Simulation summary

We ran ωB97M-V//ωB97X-D3(BJ) on the gas-phase dissociative electron attachment e⁻ + Cu(hfac) → Cu⁻ + hfac (hfac: hexafluoroacetylacetonato) (remark: not checked against measurements) and found that its thermodynamic threshold energy at 0 K is 2.68 eV. We ran ωB97M-V//ωB97X-D3(BJ) on the post-reaction complex of the gas-phase protolysis RuF5 + N2H4 → Ru(NH2NH)F4 + HF (quartet state) (remark: not checked against measurements; spin-contaminated) and found that its relative enthalpy ΔH at 298 K (isolated reactants taken as zero) is -211.1 kJ mol⁻¹. We ran rev-vdW-DF2 on the reaction AlClI3(a) → AlI3(a) + Cl(a) on Al-terminated γ-TiAl(110) (remark: the saddle has no imaginary mode on a rigid slab; a reactant or product has no intact minimum; further bonds break past the saddle) and found that its breaking Al-Cl bond distance at the TS is 2.99 Å, its q_Bader(ads) at the TS is -2.03 e and its ΔE_ZPE‡ for the forward reaction is 0.00 eV. We ran HSE on a substitutional niobium atom in germanium (Ge) (remark: an unsure finite-size correction; a charge may not be stable; unreliable, as a larger cell changes the relaxation energy greatly; this method missed its lab check on levels) and found that its average vibrational quantum for hole capture by a center of charge -1 is 19 meV. When an O atom (bonded to 2 In and 1 Ga; 3.66 Å from the defect) at an O vacancy (charge 0; the missing O was bonded to 2 In and 1 Ga; nearest metals In at 1.7 Å, In at 1.8 Å, Ga at 2.4 Å, Ga at 3.5 Å and In at 3.7 Å) in a-InGaZnO4 (cooling rate 270 K/ps) is calculated with r²SCAN (remark: such values missed their lab check; a learned potential made the glass; includes a lasting rearrangement of the glass), the ¹⁷O NMR quadrupolar coupling parameter C_Q is 5.15 MHz and the asymmetry parameter of the nuclear quadrupole interaction is 0.50. We ran rev-vdW-DF2//r2SCAN+rVV10 on trimethylgallium adsorbed on a full inhibitor layer of aniline (bound by aniline + OH* → C6H6N* + H2O; 4.5 per nm²) on amorphous Al2O3 with 7.2 OH per nm² (1.11 nm² cell) (remark: not checked against measurements; one patch of a glass that a learned potential made; the slab has a lower form) and found that its molecular adsorption energy (negative if bound) is -0.35 eV. When free-standing defect-free H-phase MoS2 monolayer with one W adatom, at 4% biaxial tensile strain (at the transition state for crossing the sheet) is calculated with r2SCAN+rVV10, the perpendicular distance from the mid-plane of the sheet is 1.50 Å, the Bader charge of W is 1.00 e, the local magnetic moment on the W atom from Hirshfeld partitioning is 0.00 μB, the total spin moment of the cell is 0 μB, the minimum W–S separation is 2.29 Å and the minimum W–Mo separation is 2.37 Å. When the gas-phase ion-pair formation e⁻ + Co(C2Me2)(CO)(NO) → Co(CO)(NO)⁻ + MeC≡CMe⁺ + e⁻ (C2Me2: 2-butyne) is calculated with r2SCAN-D4//ωB97X-D3(BJ) (remark: not checked against measurements), the thermodynamic threshold energy at 0 K is 9.63 eV. We ran transition-state theory on optB88-vdW//r2SCAN+rVV10 on the reaction TiCl4 → TiCl3* + Cl* on amorphous HfO2 surface with an OH density of 6.7 nm⁻² (10 Pa gas pressure, 1.19 nm² cell) (remark: r2SCAN+rVV10 missed its lab check on sticking probabilities; a lower path may exist; a proton moves first, over the path's highest saddle; includes a surface proton's move; one patch of a glass that a learned potential made; other bonds change too; the adsorbed molecule has a nearly broken bond) and found that its decadic logarithm of the rate coefficient in s⁻¹ for reaction out of the adsorbed state at 250 °C is 6.4. When WCl5 adsorbate on a bare m-ZrO2(-111) slab (coverage 0.75 × 10¹⁴ cm⁻², molecular state) is calculated with r2SCAN+rVV10 (remark: not checked against measurements; at best metastable, as a reacted form is lower in r2SCAN+rVV10), the E_ads (negative for stable adsorption) is -3.68 eV. When the isolated neutral Li–Sb diatomic system (for the lowest state found, signed by the polarity of the antimony end) is calculated with scalar-relativistic r2SCAN, the electric dipole moment at an internuclear distance of 0.1 Å is -0.08 D, the electric dipole moment at an internuclear distance of 0.125 Å is -0.11 D, the electric dipole moment at an internuclear distance of 0.15 Å is -0.11 D, the electric dipole moment at an internuclear distance of 0.2 Å is -0.04 D, the electric dipole moment at an internuclear distance of 0.25 Å is -0.13 D and the electric dipole moment at an internuclear distance of 0.3 Å is -0.18 D. We ran transition-state theory on ωB97M-V//PBE0-D3(BJ) with Lindemann falloff on the gas-phase reaction Al(CH3O)I2 → AlHI2 + HCHO (remark: this method missed its lab check on main-group rates; the saddle lies below the separated products) and found that its log10 of the rate constant in s⁻¹ at 300 °C in 100 Pa of N2 is -3.9.